DFT results

At the ωB97X-D3(BJ) level, gaseous Ni(CO)2(NCMe) (name: (acetonitrile)dicarbonylnickel) shows a Ni–C distance (center to ligand) of 1.772 Å, a d(Ni–N) of 1.933 Å, a C–Ni–C angle of 120 ° and an angle subtended at Ni by C and N of 120 °. According to ωB97X-D3(BJ), the transition state of the gas-phase ligand exchange Ni(CH2CHCH2)Cp + AlH(CH3)2 → NiHCp + Al(CH2CHCH2)(CH3)2 (2-step reaction in the singlet state, step 1) (remark: spin-contaminated) has a r_Ni–C (bond cleaved in the reaction) of 1.96 Å, a nickel-carbon bond order from Mayer analysis for the bond that the reaction breaks of 1.79, a r_Al–H (bond cleaved in the reaction) of 1.62 Å, an aluminum-hydrogen bond order from Mayer analysis for the bond that the reaction breaks of 0.79, a Ni–H separation for the bond created by the reaction of 2.20 Å and a bond order (Mayer) of the Ni–H bond formed on going from reactants to products of 0.14. According to ωB97X-D3(BJ), the product complex of the gas-phase silylation Ni(CH2CHCH2)Cp + SiH4 → Ni(SiH3)Cp + CH3CHCH2 (singlet spin state) has a r_Ni–C (bond cleaved in the reaction) of 1.97 Å, a nickel-carbon bond order from Mayer analysis for the bond that the reaction breaks of 1.33, a r_H–Si (bond cleaved in the reaction) of 4.23 Å, a hydrogen-silicon bond order from Mayer analysis for the bond that the reaction breaks of 0.00, a Ni–Si separation for the bond created by the reaction of 2.20 Å and a bond order (Mayer) of the Ni–Si bond formed on going from reactants to products of 0.85. At the ωB97X-D3(BJ) level, the transition state of the gas-phase protolysis Ni(CH2CHCH2)Cp + CH3OH → Ni(CH3O)Cp + CH3CHCH2 (on the singlet potential energy surface) (remark: spin-contaminated) shows a d(Ni–C) of the breaking bond of 2.06 Å, a breaking-bond Ni-C MBO of 0.94, a d(H–O) of the breaking bond of 1.25 Å, a breaking-bond H-O MBO of 0.38, an incipient Ni–O bond distance of 1.89 Å and a Ni–O Mayer bond order (forming bond) of 0.56. At the PBE0-D3(BJ) level, gaseous Ni(CO)3(N2) shows a Ni-C internuclear separation (center-ligand) of 1.797 Å, a Ni-N internuclear separation (center-ligand) of 1.919 Å, an intrinsic atomic orbital charge on the central Ni of 0.64 e and a Bader charge of the central Ni atom of 0.53 e. At the ωB97X-D3(BJ) level, the gas-phase protolysis Ni(CH2CHCH2)Cp + HI → NiCpI + CH3CHCH2 shows an internuclear separation of the reacting Ni–C bond in the first reactant of 1.94 Å, a first-reactant Mayer bond order for the Ni–C bond that undergoes reaction of 1.96, a Hirshfeld charge q_Ni in reactant 1 of 0.10 e, a r(H-I) for the reacting bond of reactant 2 of 1.61 Å and a Mayer bond order in reactant 2 of the H–I bond involved in the reaction of 0.99. According to ωB97X-D3(BJ), gaseous Ni(CO)3(PH3)⁺ (doublet, cation of: tricarbonyl(phosphine)nickel) has a Ni–C distance (center to ligand) of 1.966 Å, a d(Ni–P) of 2.325 Å, a θ_min(C–Ni–C) of 101 °, a maximum C-Ni-C angle of 126 °, a smallest C–Ni–P valence angle of 101 ° and a maximum C-Ni-P angle of 131 °. According to ωB97X-D3(BJ), the reactant complex of the gas-phase ligand exchange Ni(CH2CHCH2)Cp + AlH(CH3)2 → NiHCp + Al(CH2CHCH2)(CH3)2 (singlet) has a r_Ni–C (bond cleaved in the reaction) of 1.99 Å, a nickel-carbon bond order from Mayer analysis for the bond that the reaction breaks of 1.93, a r_Al–H (bond cleaved in the reaction) of 1.74 Å, an aluminum-hydrogen bond order from Mayer analysis for the bond that the reaction breaks of 0.45, a Ni–H separation for the bond created by the reaction of 1.54 Å and a bond order (Mayer) of the Ni–H bond formed on going from reactants to products of 0.53. According to ωB97X-D3(BJ), gaseous Ni(CO)2(SMe2)⁻ (doublet, anion of: dicarbonyl(dimethyl sulfide)nickel) (remark: more diffuse functions might bind the anion more) has a Ni–C distance (center to ligand) of 1.757 Å, a d(Ni–S) of 2.178 Å, a C–Ni–C angle of 131 ° and an angle subtended at Ni by C and S of 115 °. At the ωB97X-D3(BJ) level, Ni(CH2CHCH2)2 + N2H4 → Ni(CH2CHCH2)(NH2NH) + CH3CHCH2 (gas-phase protonolysis) shows an internuclear separation of the reacting Ni–C bond in the first reactant of 1.97 Å, a first-reactant Mayer bond order for the Ni–C bond that undergoes reaction of 1.75, a Hirshfeld charge q_Ni in reactant 1 of 0.10 e, a r(H-N) for the reacting bond of reactant 2 of 1.02 Å and a Mayer bond order in reactant 2 of the H–N bond involved in the reaction of 0.99. According to ωB97X-D3(BJ), gaseous Ni(CO)3(py) (name: tricarbonyl(pyridine)nickel) has a Ni–C distance (center to ligand) of 1.812 Å, a d(Ni–N) of 2.089 Å, a θ_min(C–Ni–C) of 112 °, a maximum C-Ni-C angle of 113 °, a smallest C–Ni–N valence angle of 106 ° and a maximum C-Ni-N angle of 108 °. At the ωB97X-D3(BJ) level, the transition state of the gas-phase ligand exchange Ni(CH2CHCH2)Cp + SiH3N(CH3)2 → Ni(N(CH3)2)Cp + SiH3CH2CHCH2 (singlet path) (remark: spin-contaminated) shows a d(Ni–C) of the breaking bond of 2.65 Å, a breaking-bond Ni-C MBO of 0.10, a d(Si–N) of the breaking bond of 2.51 Å, a breaking-bond Si-N MBO of 0.18, an incipient Ni–N bond distance of 1.83 Å and a Ni–N Mayer bond order (forming bond) of 0.77. At the ωB97X-D3(BJ) level, gaseous Ni(CO)(PF3)⁺ (doublet, cation of: carbonyl(trifluorophosphine)nickel) shows a d(Ni–C) of 1.941 Å, a d(Ni–P) of 2.263 Å and an angle subtended at Ni by C and P of 180 °. At the ωB97X-D3(BJ) level, an intermediate of the gas-phase ligand exchange Ni(CH2CHCH2)Cp + AlH3 → NiHCp + AlH2(CH2CHCH2) (singlet state, after bond formation but before bond cleavage) shows a r_Ni–C (bond cleaved in the reaction) of 2.03 Å, a nickel-carbon bond order from Mayer analysis for the bond that the reaction breaks of 1.12, a r_Al–H (bond cleaved in the reaction) of 1.82 Å, an aluminum-hydrogen bond order from Mayer analysis for the bond that the reaction breaks of 0.36, a Ni–H separation for the bond created by the reaction of 1.50 Å and a bond order (Mayer) of the Ni–H bond formed on going from reactants to products of 0.63. According to ωB97X-D3(BJ), gaseous Ni(CO)3(PF3)⁻ (doublet, anion of: tricarbonyl(trifluorophosphine)nickel) has a Ni–C distance (center to ligand) of 1.794 Å, a d(Ni–P) of 2.271 Å, a C–Ni–C angle of 115 °, a smallest C–Ni–P valence angle of 102 ° and a maximum C-Ni-P angle of 106 °. At the ωB97X-D3(BJ) level, the transition state of the gas-phase silylation Ni(CH2CHCH2)Cp + SiH4 → Ni(SiH3)Cp + CH3CHCH2 (on the singlet potential energy surface) shows a d(Ni–C) of the breaking bond of 1.98 Å, a breaking-bond Ni-C MBO of 0.81, a d(H–Si) of the breaking bond of 2.15 Å, a breaking-bond H-Si MBO of 0.16, an incipient Ni–Si bond distance of 2.20 Å and a Ni–Si Mayer bond order (forming bond) of 0.77.